Simulation summary

The reaction Hf* + 4 F* + 4 SiH4(g) → Hf vacancy + HfH4(g) + 4 SiH3F(g) at a top Hf atom (originally bonded to 5 F and 1 O) on non-crystalline HfO₂ with 6.7 F atoms per square nanometre (1.19 nm^2 surface supercell) was studied in RPBE//r²SCAN+rVV10 (remark: r2SCAN+rVV10 missed its lab check on which materials etch; one patch of a glass that a learned potential made; the surface is metastable, as it has a lower form), where its overall reaction energy per atom removed equals 6.56 eV.